Crystal	Space group	System	Functional	Remark	Result
RbCaCO<sub>3</sub>F	P-6m2	-	DFT (r2SCAN)	without LO-TO splitting	highest-frequency Γ mode without LO–TO splitting 1476 cm^-1
Ga<sub>7</sub>AlAs<sub>7</sub>P	R3m	-	SCAN+rVV10	doubtful: it includes the strain energy of another functional's geometry	E<sub>f</sub> -0.39 eV per atom
Mg<sub>4</sub>ZnO<sub>5</sub>	Immm	external pressure of 2 GPa	DFT (r2SCAN)	-	a-axis length 2.969 Å; b lattice parameter 4.195 Å; cell length c 14.84 Å; density 4.360 g cm⁻³; avg. NN distance r<sub>NN</sub> 2.088 Å; minimum first-shell distance around Mg 2.077 Å
VAu<sub>5</sub>	P2/m	-	HSEsol	-	calculated band-gap energy 0.00 eV
rutile SnO2	P42/mnm	-0.75% biaxial strain in the (100) plane	WC	-	strain-induced change in total energy 1.123 meV per atom; avg. in-plane stress (+ = tension) -1.975 GPa
IrIn<sub>2</sub>	Fm-3m	-	N12-SX	-	electronic DOS in a window of about ±0.2 eV centered on the Fermi energy 0.411 states/eV per atom; ⟨v<sub>F</sub>⟩ 10.11 10⁵ m/s
Sr<sub>2</sub>Cu	I4/mmm	using the Sr<sub>2</sub>Au cell parameters	DFT (r2SCAN)	-	300 K lattice-scattering resistivity in the basal plane 25.75 μΩ-cm; e-ph resistivity at 300 K (I ∥ c) 21.89 μΩ-cm; electron-phonon coupling strength λ 0.370; mean free path of electrons at 300 K 7.792 nm
AgPbP	R3m	-	PET-OMat-S+D3(BJ) (machine-learned potential)	-	incompressibility 38 GPa
Al<sub>2</sub>PNbO<sub>8</sub>	Cmmm	-	DFT (LDA)	-	electron effective mass 0.94 m₀
Ag	-	(111) biaxial strain, ε = -1.5%	EAM (force field)	-	strain-induced change in total energy 5.109 meV per atom; avg. in-plane stress (+ = tension) -3.327 GPa
Sn3S2Se4	P-3m1	+1.5% biaxial strain in the (0001) plane	r2SCAN+D3(BJ)	-	V/N 25.6 Å³ per atom
Ca<sub>2</sub>HgO<sub>3</sub>	R-3m	-	SevenNet-0 (machine-learned potential)	without LO-TO splitting	highest-frequency Γ mode without LO–TO splitting 639 cm^-1
Ge2Se3	R-3m	-	SCAN	-	electronic DOS in a window of about ±0.2 eV centered on the Fermi energy 0.435 states/eV per atom
YIr<sub>2</sub>GeP	I4mm	-	DFT (PBEsol)	without LO-TO splitting	highest-frequency Γ mode without LO–TO splitting 433 cm^-1
LuTiSbO6	P312	-	vdW-DF2	-	C33 175.4 GPa; C44 82.93 GPa; Poisson's ratio from the Hill-averaged bulk and shear moduli 0.280; aggregate compressional wave velocity V<sub>P</sub> 6.217 km/s; polycrystalline transverse sound velocity 3.436 km/s; elastic Debye temperature θ<sub>D</sub> 484.4 K
SrCuPtSn<sub>2</sub>	I-4m2	-	DFT (r2SCAN)	-	V/N 23.3 Å³ per atom
ZrSn2O6	P-31m	-	DFT (PBEsol)	-	lowest zone-center optical phonon frequency (negative if imaginary) 99.10 cm^-1; mean electronic dielectric constant ε<sub>∞</sub> 4.800; average κ<sub>L</sub> at 300 K 15.91 W/m-K; basal-plane (⊥ c) lattice thermal conductivity at T = 300 K 16.42 W/m-K; lattice contribution to the c-axis thermal conductivity at 300 K 14.89 W/m-K; mean phonon thermal conductivity κ<sub>ph</sub> at 300 K, excluding phonon-isotope scattering 16.34 W/m-K
HfZrPdZn	P4mm	-	DFT (LDA)	-	electronic DOS in a window of about ±0.2 eV centered on the Fermi energy 0.876 states/eV per atom; ⟨v<sub>F</sub>⟩ 2.947 10⁵ m/s
CsAcTeSe	R3m	under uniaxial strain of +1% in the [11-20] direction, other dimensions fixed	DFT (r2SCAN)	without LO-TO splitting	highest-frequency Γ mode without LO–TO splitting 130 cm^-1
CsCaP	P4/nmm	external pressure of 8 GPa	DFT (r2SCAN)	-	a-axis length 4.741 Å; cell length c 7.545 Å; density 3.994 g cm⁻³; avg. NN distance r<sub>NN</sub> 2.937 Å; minimum first-shell distance around P 2.768 Å; longest P bond length in the first coordination shell 2.768 Å
W<sub>3</sub>Rh<sub>5</sub>	Amm2	external pressure of 4.5 GPa	optB88-vdW	-	electronic DOS in a window of about ±0.2 eV centered on the Fermi energy 0.784 states/eV per atom
BaSrPb<sub>4</sub>Te<sub>6</sub>	C2/m	-2.4% uniaxial strain parallel to [010]	DFT (r2SCAN)	-	a-axis length 8.210 Å; b lattice parameter 13.81 Å; cell length c 8.192 Å; density 6.864 g cm⁻³; avg. NN distance r<sub>NN</sub> 3.243 Å; minimum first-shell distance around Pb 3.200 Å
Ba<sub>3</sub>Sr<sub>2</sub>CaSi<sub>2</sub>Cl<sub>4</sub>	C2	-	PET-OMat-S (machine-learned potential)	-	VRH shear modulus G 13.31 GPa; polycrystalline Young's modulus (Hill) 32.99 GPa; highest Gamma-point phonon wavenumber of the calculated cell 238.6 cm^-1; Ba<sub>2</sub>SrSiCl<sub>2</sub>–SrCa<sub>2</sub>SiCl<sub>2</sub> mixing energy (Immm endmembers as reference) 5.984 meV per atom; Poisson's ratio from the Hill-averaged bulk and shear moduli 0.240; aggregate compressional wave velocity V<sub>P</sub> 3.406 km/s
Mg<sub>2</sub>CdZn<sub>2</sub>O<sub>5</sub>	R-3m	-0.75% uniaxial strain parallel to [1-100]	BEEF-vdW	-	V/N 10.7 Å³ per atom